Compound, Case, Method, Remark, Result
otherwise H-passivated Si(111) surface, "reaction SiHCl3(g) → SiHCl2* + Cl* (dissociative adsorption) at two neighbouring top atoms (bare Si and bare Si), 1.15 nm² cell", transition-state theory on HSE06-D3(BJ)//r²SCAN+rVV10, r2SCAN+rVV10 missed its lab check on barriers, "log10 r (r in s⁻¹ per free site), from the gas phase at 1 Torr and 400 °C 2.5; log10 r (r in s⁻¹ per free site), from the gas phase at 1 Torr and 600 °C 2.3; log10 r (r in s⁻¹ per free site), from the gas phase at 1 Torr and 800 °C 2.3; log10 r (r in s⁻¹ per free site), from the gas phase at 1 Torr and 1000 °C 2.2; log₁₀ of the first-order rate constant for reaction from the adsorbed state, in s⁻¹, at 400 °C 9.8; log₁₀ of the first-order rate constant for reaction from the adsorbed state, in s⁻¹, at 600 °C 10.3"
"Si(001)-(2×1):H surface, apart from the reacting sites", "reaction SiH3CH3(g) → SiH3* + CH3* (dissociative adsorption; SiH3 goes to the Ge atom and CH3 to the Si atom) at the two atoms of one dimer (bare Si and bare Ge), 2.36 nm² cell", transition-state theory on ωB97M-V//r²SCAN+rVV10, r2SCAN+rVV10 missed its lab check on barriers, "log10 r (r in s⁻¹ per free site), from the gas phase at 1 Torr and 400 °C -5.2; log10 r (r in s⁻¹ per free site), from the gas phase at 1 Torr and 600 °C -3.6; log10 r (r in s⁻¹ per free site), from the gas phase at 1 Torr and 800 °C -2.6; log10 r (r in s⁻¹ per free site), from the gas phase at 1 Torr and 1000 °C -1.8; log₁₀ of the first-order rate constant for reaction from the adsorbed state, in s⁻¹, at 400 °C 1.2; log₁₀ of the first-order rate constant for reaction from the adsorbed state, in s⁻¹, at 600 °C 3.7"
amorphous SiO2 with a surface OH density of 4.1 nm⁻², "etch step (*O)SiCl3 + HF(g) → *OH + SiCl3F(g) (HF breaking the last Si-O back bond; once the site has reacted with 2 HCl), at the Si that starts bonded to O at 1.61, Cl at 2.01, Cl at 2.03 and Cl at 2.04 Å, whose 1.61 Å bond breaks, 1.45 nm² cell", transition-state theory on RPBE//r²SCAN+rVV10, "r2SCAN+rVV10 missed its lab check on barriers; one patch of a glass that a learned potential made; one site of one small amorphous model; the surface is metastable, as it has a lower form", log₁₀ of the barrier-crossing rate (s⁻¹ per free site) from the gas phase at 25 °C and 1 Torr -19.4; log₁₀ of the barrier-crossing rate (s⁻¹ per free site) from the gas phase at 250 °C and 1 Torr -10.1; log₁₀ of the barrier-crossing rate (s⁻¹ per free site) from the gas phase at 600 °C and 1 Torr -5.1; base-10 logarithm of the first-order rate constant in s⁻¹ for reaction of the adsorbed reactant at 25 °C -13.7; base-10 logarithm of the first-order rate constant in s⁻¹ for reaction of the adsorbed reactant at 250 °C -2.6
clean GaAs(001)-β2(2×4), "reaction H2O(g) → OH* + H* (dissociative adsorption) at the two atoms of one dimer (bare As and bare As), the dimer is a top one, 2.55 nm² cell", transition-state theory on RPBE//r²SCAN+rVV10, r2SCAN+rVV10 missed its lab check on barriers, "log10 r (r in s⁻¹ per free site), from the gas phase at 1 Torr and 400 °C -13.1; log10 r (r in s⁻¹ per free site), from the gas phase at 1 Torr and 550 °C -10.1; log10 r (r in s⁻¹ per free site), from the gas phase at 1 Torr and 700 °C -8.0; log₁₀ of the first-order rate constant for reaction from the adsorbed state, in s⁻¹, at 400 °C -4.4"